formula, space group, system, theory, result
AlV2, I4/mmm, -, AM05, average DOS within approximately ±0.2 eV of the Fermi level 0.905 states/eV per atom; mean carrier speed at the Fermi energy 2.856 10⁵ m/s
RuAl2, Fddd, +2.4% uniaxial strain along [010], PET-OMat-S+D3(BJ) (machine-learned potential), strain-induced change in total energy 6.428 meV/atom; axial stress under uniaxial loading (tensile positive) 6.143 GPa